Simulation summary

crystal & case & theory & result \\
\hline
H-terminated Ge(001)-(2×1) except at the reaction site & reaction SiH2Cl* + H* → SiH2* + HCl(g) (elimination from an adsorbed fragment; the group's Cl leaves with the other site's H) at neighbouring atoms of two dimers in one row (Ge-SiH2Cl and Ge-H), slab model with a 2.56 nm² lateral cell & r²SCAN+rVV10 & transition-state interatomic distance of the Cl–H bond made in the reaction 1.38 angstrom; TS bond length of the Si–Cl bond that is cleaved 3.08 angstrom; TS bond length of the Ge–H bond that is cleaved 2.18 angstrom; minimum possible magnitude of the imaginary frequency at the saddle point 102 cm⁻¹ \\
Ge-monolayer-covered Si(001)-(2×1), H-terminated except at the reaction site & reaction SiHCl* → Si* + HCl(g) (elimination from an adsorbed fragment; the group's Cl leaves with one of its own H atoms) bridging the two atoms of one dimer (Ge and Ge), slab model with a 2.36 nm² lateral cell & r²SCAN+rVV10 & transition-state interatomic distance of the Cl–H bond made in the reaction 1.47 angstrom; TS bond length of the Si–Cl bond that is cleaved 2.59 angstrom; TS bond length of the Si–H bond that is cleaved 1.76 angstrom; minimum possible magnitude of the imaginary frequency at the saddle point 590 cm⁻¹ \\